Task: estimate the r2SCAN result for CdSe [F-43m] (in shear on (111) along [1-10], other stresses relaxed).
Answer: E_strain at shear strain γ = 38.5% 106.1 meV/atom

Q: What does r2SCAN give for B2 Zr1 [P6/mmm] (AlB2 prototype, [2-1-10] tensile loading, all other stresses zero) (remark: past the first instability in r2SCAN)?
A: The energy relative to the unstrained structure at 12.5% tensile strain is 208.8 meV/atom, the energy relative to the unstrained structure at 15% tensile strain is 285.0 meV/atom, the energy relative to the unstrained structure at 17.5% tensile strain is 367.4 meV/atom, the energy relative to the unstrained structure at 20% tensile strain is 454.0 meV/atom, the energy relative to the unstrained structure at 22.5% tensile strain is 543.3 meV/atom and the energy relative to the unstrained structure at 25% tensile strain is 633.8 meV/atom.

Task: estimate the r2SCAN result for a periodically ordered alloy containing 1 Si_As per 8 As lattice sites in As1 Ga1 [F-43m] (neutral Ga8As7Si supercell, space group F-43m, (111)[11-2] shear, all other stress components relaxed).
Answer: E_strain at shear strain γ = 1.4% 0.4 meV/atom, E_strain at shear strain γ = 3.5% 2.5 meV/atom, E_strain at shear strain γ = 7% 10.0 meV/atom, E_strain at shear strain γ = 10.5% 22.3 meV/atom, E_strain at shear strain γ = 14% 39.1 meV/atom and E_strain at shear strain γ = 17.5% 60.1 meV/atom

Q: What does r2SCAN give for Pt2 Si1 [I4/mmm] (under uniaxial tension along [001], all other stress components relaxed) (remark: past the first instability in r2SCAN)?
A: The energy relative to the unstrained structure at 17.5% tensile strain is 210.6 meV/atom, the energy relative to the unstrained structure at 20% tensile strain is 266.4 meV/atom, the energy relative to the unstrained structure at 22.5% tensile strain is 326.5 meV/atom, the energy relative to the unstrained structure at 25% tensile strain is 391.0 meV/atom, the energy relative to the unstrained structure at 27.5% tensile strain is 459.4 meV/atom and the energy relative to the unstrained structure at 30% tensile strain is 530.3 meV/atom.

Task: estimate the r2SCAN result for Al3 Sc1 [Pm-3m] (L1_2 structure, equibiaxial tension in the (111) plane with equal in-plane strains, free along the normal).
Answer: energy relative to the unstrained crystal at 0.8% in-plane biaxial strain 1.5 meV/atom, energy relative to the unstrained crystal at 2% in-plane biaxial strain 9.2 meV/atom, energy relative to the unstrained crystal at 4% in-plane biaxial strain 34.0 meV/atom, energy relative to the unstrained crystal at 6% in-plane biaxial strain 70.6 meV/atom, energy relative to the unstrained crystal at 8% in-plane biaxial strain 116.9 meV/atom and energy relative to the unstrained crystal at 10% in-plane biaxial strain 170.3 meV/atom

Q: What does r2SCAN give for an ordered alloy with Zr on 1 of 16 Mo sites in Mo [Im-3m] (neutral Mo15Zr cell of symmetry Pm-3m, in tension along [100], other stresses relaxed)?
A: The energy relative to the unstrained structure at 1% tensile strain is 1.8 meV/atom, the energy relative to the unstrained structure at 2.5% tensile strain is 11.1 meV/atom, the energy relative to the unstrained structure at 5% tensile strain is 42.1 meV/atom, the energy relative to the unstrained structure at 7.5% tensile strain is 89.6 meV/atom, the energy relative to the unstrained structure at 10% tensile strain is 149.5 meV/atom and the energy relative to the unstrained structure at 11.2% tensile strain is 182.3 meV/atom.

Task: estimate the r2SCAN result for Pd2 Si1 [P-62m] (Fe2P prototype, [0001] tensile loading, all other stresses zero) (remark: past the first instability in r2SCAN).
Answer: energy relative to the unstrained structure at 27.5% tensile strain 247.1 meV/atom, energy relative to the unstrained structure at 30% tensile strain 288.6 meV/atom, energy relative to the unstrained structure at 32.5% tensile strain 331.2 meV/atom, energy relative to the unstrained structure at 35% tensile strain 374.5 meV/atom, energy relative to the unstrained structure at 37.5% tensile strain 418.4 meV/atom and energy relative to the unstrained structure at 40% tensile strain 462.5 meV/atom

Q: What does r2SCAN give for BAs [F-43m] (in biaxial tension in (100), equal strains in the plane, free along its normal)?
A: The energy relative to the unstrained crystal at 0.8% in-plane biaxial strain is 1.8 meV/atom, the energy relative to the unstrained crystal at 2% in-plane biaxial strain is 10.6 meV/atom, the energy relative to the unstrained crystal at 4% in-plane biaxial strain is 40.6 meV/atom, the energy relative to the unstrained crystal at 6% in-plane biaxial strain is 87.3 meV/atom, the energy relative to the unstrained crystal at 8% in-plane biaxial strain is 148.4 meV/atom and the energy relative to the unstrained crystal at 10% in-plane biaxial strain is 221.6 meV/atom.

Task: estimate the r2SCAN result for F1 Li1 [Fm-3m] (sheared along [11-2] on (111), cell otherwise free to relax) (remark: past the first instability in r2SCAN).
Answer: E_strain at shear strain γ = 21% 56.0 meV/atom, E_strain at shear strain γ = 24.5% 73.9 meV/atom, E_strain at shear strain γ = 28% 93.2 meV/atom, E_strain at shear strain γ = 31.5% 113.2 meV/atom, E_strain at shear strain γ = 35% 134.1 meV/atom and E_strain at shear strain γ = 38.5% 155.4 meV/atom

Task: estimate the r2SCAN result for Ni1 Si2 [Fm-3m] (CaF2-type, under uniaxial tensile stress along [100]) (remark: past the first instability in r2SCAN).
Answer: energy relative to the unstrained structure at 40% tensile strain 458.4 meV/atom, energy relative to the unstrained structure at 42.5% tensile strain 505.1 meV/atom, energy relative to the unstrained structure at 45% tensile strain 552.9 meV/atom, energy relative to the unstrained structure at 47.5% tensile strain 601.5 meV/atom, energy relative to the unstrained structure at 50% tensile strain 651.2 meV/atom and energy relative to the unstrained structure at 52.5% tensile strain 701.7 meV/atom

Task: estimate the r2SCAN result for Al1 Ti1 [P4/mmm] (CuAu-type (L1₀), relaxed shear in the (001)[100] slip system) (remark: run without spin, though a magnetic state lies lower at the highest stress).
Answer: E_strain at shear strain γ = 1.4% 1.2 meV/atom, E_strain at shear strain γ = 3.5% 7.6 meV/atom, E_strain at shear strain γ = 7% 30.0 meV/atom, E_strain at shear strain γ = 10.5% 65.8 meV/atom, E_strain at shear strain γ = 14% 112.5 meV/atom and E_strain at shear strain γ = 17.5% 165.8 meV/atom